We ran PBEsol on C2 V1 Zr1 (space group P4/mmm) and found that its formation enthalpy is -0.51 eV per atom.
When C1 Ge3 Si3 Sn1 (space group Amm2) is calculated with r2SCAN, the formation enthalpy is 0.21 eV per atom.
We ran LAK on Al2 La1 Lu1 O6 (space group Imm2) and found that its formation enthalpy is -3.60 eV per atom.
When Zn3GaBN4 (space group Cc) is calculated with PET-OMAD-S+D3(BJ) (machine-learned potential), the formation enthalpy is -0.19 eV per atom.
When monoclinic LiYO2 is calculated with PBEsol, the formation enthalpy is -3.01 eV per atom.
When ordered Ge0.5Si0.5O2 (space group P2_1) is calculated with SevenNet-0 (machine-learned potential), the formation enthalpy is -2.25 eV per atom.
When Sn3PtS8 (space group R-3m) is calculated with PBEsol, the formation enthalpy is -0.45 eV per atom.
When S5 Se1 Sn3 (space group R3) is calculated with PBE (remark: doubtful: it includes the strain energy of another functional's geometry), the formation enthalpy is -0.37 eV per atom.
When O4 Sn1 Zn3 (space group Cm) is calculated with PBEsol, the formation enthalpy is -1.36 eV per atom.
When Au1 W3 (space group Fm-3m) is calculated with TPSS, the formation enthalpy is 0.56 eV per atom.
When TaNbP2O10 (space group P4mm) is calculated with r²SCAN+rVV10 (remark: doubtful: it includes the strain energy of another functional's geometry), the formation enthalpy is -2.78 eV per atom.
We ran LDA on Janus SnSSe (space group P3m1) (remark: doubtful: it includes the strain energy of another functional's geometry) and found that its formation enthalpy is -0.40 eV per atom.
When YInGa2Al2N6 (space group Cm) is calculated with PBEsol, the formation enthalpy is -0.84 eV per atom.
When A15 Mo3Pt is calculated with PET-OMat-S (machine-learned potential), the formation enthalpy is -0.13 eV per atom.
When a sheet of Hf3SSe2Te3 (space group Cm) (1 layer) is calculated with PBE+D3(BJ), the formation enthalpy is -1.01 eV per atom.
We ran PBE+D3(BJ) on ordered MoS0.25Te1.75 (space group Pm) and found that its formation enthalpy is -0.30 eV per atom.
When Ba1 O6 Sr1 Zr2 (space group P4/mmm) is calculated with SevenNet-0 (machine-learned potential), the formation enthalpy is -3.24 eV per atom.
When Cl2 Li5 N1 (space group R-3m) is calculated with r2SCAN, the formation enthalpy is -1.27 eV per atom.
We ran PBE on Pd1 Te2 (space group Pa-3) and found that its formation enthalpy is -0.28 eV per atom. When Pd1 Te2 (P-3m1) is measured, the formation enthalpy is -75.75 kJ/mol (298.15 K, solution calorimetry).
When Ba1 Ga1 Li1 P2 (space group I-4m2) is calculated with PBEsol, the formation enthalpy is -0.82 eV per atom.
We ran PBE on Al1 Ru3 Sc4 (space group Im-3m) and found that its formation enthalpy is -0.50 eV per atom.
We ran TPSS on In3Ga2P2As3 (space group R3m) (remark: doubtful: it includes the strain energy of another functional's geometry) and found that its formation enthalpy is -0.22 eV per atom.
When Cd1 Hg2 Te4 Zn1 (space group I-42m) is calculated with PET-OMat-S (machine-learned potential), the formation enthalpy is -0.31 eV per atom.
When ordered Mg0.4Zn0.6O (space group C2/m) is calculated with PBE, the formation enthalpy is -1.87 eV per atom.